Simulation summary

RhCl(CO)2 adsorbed on Rh(111) | detailed balance with unit sticking on RPBE//rev-vdW-DF2 (remark: the same calculation in rev-vdW-DF2 missed its lab check on binding energies) | log10 of the desorption rate constant in s⁻¹ (200 °C): -1.7 | log10 of the desorption rate constant in s⁻¹ (300 °C): 1.7 | log10 of the desorption rate constant in s⁻¹ (400 °C): 4.1
Al(EtCp)I2 adsorbed on Al/Ir-terminated IrAl(110) | detailed balance with unit sticking on RPBE//rev-vdW-DF2 (remark: the same calculation in rev-vdW-DF2 missed its lab check on binding energies) | log10 of the desorption rate constant in s⁻¹ (200 °C): 3.8 | log10 of the desorption rate constant in s⁻¹ (300 °C): 6.5 | log10 of the desorption rate constant in s⁻¹ (400 °C): 8.4
cyclic C(CH(CH3)2)CH2CH2C(CH3)CHCH adsorbed on Ru(10-11) | detailed balance with unit sticking on optB88-vdW//rev-vdW-DF2 (remark: the same calculation in rev-vdW-DF2 missed its lab check on binding energies; some starts fell apart, so it may be short-lived) | log10 of the desorption rate constant in s⁻¹ (200 °C): -11.3 | log10 of the desorption rate constant in s⁻¹ (300 °C): -6.0 | log10 of the desorption rate constant in s⁻¹ (400 °C): -2.3
CH2NH/RuSi(110) (CsCl-type, Ru/Si-terminated) | detailed balance with unit sticking on r2SCAN+rVV10//rev-vdW-DF2 (remark: the same calculation in rev-vdW-DF2 missed its lab check on binding energies) | log10 of the desorption rate constant in s⁻¹ (200 °C): 4.0 | log10 of the desorption rate constant in s⁻¹ (300 °C): 6.4 | log10 of the desorption rate constant in s⁻¹ (400 °C): 8.1
TiI4 adsorbed on the (110) facet of Al3Ti with Al as the terminating layer | detailed balance with unit sticking on optB88-vdW//rev-vdW-DF2 (remark: the same calculation in rev-vdW-DF2 missed its lab check on binding energies) | log10 of the desorption rate constant in s⁻¹ (200 °C): -7.4 | log10 of the desorption rate constant in s⁻¹ (300 °C): -3.1 | log10 of the desorption rate constant in s⁻¹ (400 °C): -0.1
HCHO adsorbed on Al/Sc-terminated Al3Sc(111) | detailed balance with unit sticking on RPBE//rev-vdW-DF2 (remark: the same calculation in rev-vdW-DF2 missed its lab check on binding energies) | log10 of the desorption rate constant in s⁻¹ (200 °C): 2.8 | log10 of the desorption rate constant in s⁻¹ (300 °C): 5.3 | log10 of the desorption rate constant in s⁻¹ (400 °C): 7.0
Mo((CH3)3CN)2(N(CH3)2)2 adsorbed on Si-terminated hexagonal MoSi2(10-11) | detailed balance with unit sticking on r2SCAN+rVV10//rev-vdW-DF2 (remark: the same calculation in rev-vdW-DF2 missed its lab check on binding energies; some starts fell apart, so it may be short-lived) | log10 of the desorption rate constant in s⁻¹ (200 °C): -4.4 | log10 of the desorption rate constant in s⁻¹ (300 °C): 0.5 | log10 of the desorption rate constant in s⁻¹ (400 °C): 4.0
W(CO)6 adsorbed on W(110) | detailed balance with unit sticking on r2SCAN+rVV10//rev-vdW-DF2 (remark: the same calculation in rev-vdW-DF2 missed its lab check on binding energies) | log10 of the desorption rate constant in s⁻¹ (200 °C): 11.7 | log10 of the desorption rate constant in s⁻¹ (300 °C): 12.6 | log10 of the desorption rate constant in s⁻¹ (400 °C): 13.1
adsorbed SiH2F2 on Co/Si-terminated CoSi(100) | detailed balance with unit sticking on RPBE//rev-vdW-DF2 (remark: the same calculation in rev-vdW-DF2 missed its lab check on binding energies; some starts fell apart, so it may be short-lived) | log10 of the desorption rate constant in s⁻¹ (200 °C): 9.7 | log10 of the desorption rate constant in s⁻¹ (300 °C): 10.8 | log10 of the desorption rate constant in s⁻¹ (400 °C): 11.5
MoI3 adsorbed on the (110) facet of Mo5Si3 with Si as the terminating layer | detailed balance with unit sticking on optB88-vdW//rev-vdW-DF2 (remark: the same calculation in rev-vdW-DF2 missed its lab check on binding energies) | log10 of the desorption rate constant in s⁻¹ (200 °C): -40.2 | log10 of the desorption rate constant in s⁻¹ (300 °C): -29.9 | log10 of the desorption rate constant in s⁻¹ (400 °C): -22.6
adsorbate cyclo[CH2CH2CH2CH2CH2] on a RhAl(110) slab with Al and Rh both in the terminating layer | detailed balance with unit sticking on rev-vdW-DF2 (remark: this method missed its lab check on binding energies) | log10 of the desorption rate constant in s⁻¹ (200 °C): 10.2 | log10 of the desorption rate constant in s⁻¹ (300 °C): 11.2 | log10 of the desorption rate constant in s⁻¹ (400 °C): 11.9
Rh(Me-amd)(CO)2 adsorbed on Si-terminated MnP-type RhSi(011) (axes b < a < c), Me-amd: N,N'-dimethylacetamidinate | detailed balance with unit sticking on optB88-vdW//rev-vdW-DF2 (remark: the same calculation in rev-vdW-DF2 missed its lab check on binding energies; some starts fell apart, so it may be short-lived) | log10 of the desorption rate constant in s⁻¹ (200 °C): -17.7 | log10 of the desorption rate constant in s⁻¹ (300 °C): -11.1 | log10 of the desorption rate constant in s⁻¹ (400 °C): -6.6
surface-bound SiH2Br2 on (210)-oriented HfSi (silicon termination, axial lengths b < c < a) | detailed balance with unit sticking on r2SCAN+rVV10//rev-vdW-DF2 (remark: the same calculation in rev-vdW-DF2 missed its lab check on binding energies; some starts fell apart, so it may be short-lived) | log10 of the desorption rate constant in s⁻¹ (200 °C): -4.6 | log10 of the desorption rate constant in s⁻¹ (300 °C): -0.9 | log10 of the desorption rate constant in s⁻¹ (400 °C): 1.7
CH3CHNCH3 adsorbed on the Cu (111) facet | detailed balance with unit sticking on optB88-vdW//rev-vdW-DF2 (remark: the same calculation in rev-vdW-DF2 missed its lab check on binding energies) | log10 of the desorption rate constant in s⁻¹ (200 °C): 8.6 | log10 of the desorption rate constant in s⁻¹ (300 °C): 9.9 | log10 of the desorption rate constant in s⁻¹ (400 °C): 10.8
N2H4 adsorbed on the Mo (321) facet | detailed balance with unit sticking on rev-vdW-DF2 (remark: this method missed its lab check on binding energies) | log10 of the desorption rate constant in s⁻¹ (200 °C): -2.3 | log10 of the desorption rate constant in s⁻¹ (300 °C): 1.0 | log10 of the desorption rate constant in s⁻¹ (400 °C): 3.3
atomic F adsorbed on Si/Ti-terminated C54-TiSi2(131) (axes a < b < c) | detailed balance with unit sticking on r2SCAN+rVV10//rev-vdW-DF2 (remark: the same calculation in rev-vdW-DF2 missed its lab check on binding energies) | log10 of the desorption rate constant in s⁻¹ (200 °C): -46.3 | log10 of the desorption rate constant in s⁻¹ (300 °C): -35.7 | log10 of the desorption rate constant in s⁻¹ (400 °C): -28.3
SiH4 adsorbed on the Co (0001) facet | detailed balance with unit sticking on optB88-vdW//rev-vdW-DF2 (remark: the same calculation in rev-vdW-DF2 missed its lab check on binding energies; some starts fell apart, so it may be short-lived) | log10 of the desorption rate constant in s⁻¹ (200 °C): -3.0 | log10 of the desorption rate constant in s⁻¹ (300 °C): 0.1 | log10 of the desorption rate constant in s⁻¹ (400 °C): 2.2
AlHF2 adsorbed on the (110) facet of Al3Ta with Al as the terminating layer | detailed balance with unit sticking on optB88-vdW//rev-vdW-DF2 (remark: the same calculation in rev-vdW-DF2 missed its lab check on binding energies) | log10 of the desorption rate constant in s⁻¹ (200 °C): -4.3 | log10 of the desorption rate constant in s⁻¹ (300 °C): -0.6 | log10 of the desorption rate constant in s⁻¹ (400 °C): 2.0
adsorbed CH3CH(CH3)NC(CH3)NC(CH3)CH3 on Al/Ni-terminated NiAl(110) | detailed balance with unit sticking on optB88-vdW//rev-vdW-DF2 (remark: the same calculation in rev-vdW-DF2 missed its lab check on binding energies) | log10 of the desorption rate constant in s⁻¹ (200 °C): 2.8 | log10 of the desorption rate constant in s⁻¹ (300 °C): 5.9 | log10 of the desorption rate constant in s⁻¹ (400 °C): 8.1
atomic Cl adsorbed on Si-terminated NiSi2(111) | detailed balance with unit sticking on RPBE//rev-vdW-DF2 (remark: the same calculation in rev-vdW-DF2 missed its lab check on binding energies) | log10 of the desorption rate constant in s⁻¹ (200 °C): -19.7 | log10 of the desorption rate constant in s⁻¹ (300 °C): -13.8 | log10 of the desorption rate constant in s⁻¹ (400 °C): -9.7
adsorbate cyclo[CH2CH2CH2CHCH] on a NiSi(111) slab with Ni and Si both in the terminating layer | detailed balance with unit sticking on r2SCAN+rVV10//rev-vdW-DF2 (remark: the same calculation in rev-vdW-DF2 missed its lab check on binding energies) | log10 of the desorption rate constant in s⁻¹ (200 °C): -2.0 | log10 of the desorption rate constant in s⁻¹ (300 °C): 1.5 | log10 of the desorption rate constant in s⁻¹ (400 °C): 4.0
ScCp2Cl adsorbed on Sc/Si-terminated ScSi(010) (axes c < a < b) | detailed balance with unit sticking on RPBE//rev-vdW-DF2 (remark: the same calculation in rev-vdW-DF2 missed its lab check on binding energies) | log10 of the desorption rate constant in s⁻¹ (200 °C): 11.8 | log10 of the desorption rate constant in s⁻¹ (300 °C): 12.9 | log10 of the desorption rate constant in s⁻¹ (400 °C): 13.6
SiCl3CH3 adsorbed on the (111) facet of CoSi2 with Si as the terminating layer | detailed balance with unit sticking on rev-vdW-DF2 (remark: this method missed its lab check on binding energies) | log10 of the desorption rate constant in s⁻¹ (200 °C): 12.3 | log10 of the desorption rate constant in s⁻¹ (300 °C): 12.9 | log10 of the desorption rate constant in s⁻¹ (400 °C): 13.2
Mo/N-terminated β-Mo2N(001) with adsorbed NO | detailed balance with unit sticking on r2SCAN+rVV10//rev-vdW-DF2 (remark: the same calculation in rev-vdW-DF2 missed its lab check on binding energies) | log10 of the desorption rate constant in s⁻¹ (200 °C): -23.2 | log10 of the desorption rate constant in s⁻¹ (300 °C): -16.1 | log10 of the desorption rate constant in s⁻¹ (400 °C): -11.2